| formula | system | theory | remark | valence band edge of the slab, referenced to the vacuum level [eV] | CBM of the slab vs. vacuum [eV] |
|---|---|---|---|---|---|
| H-terminated Si(100)-(2×1), one H per dimer atom, after substituting Br for 0.8 H per nm² | 1.18 nm² cell | HSE06//r2SCAN+rVV10 | r2SCAN+rVV10 missed its lab check on level shifts | -5.68 | -3.82 |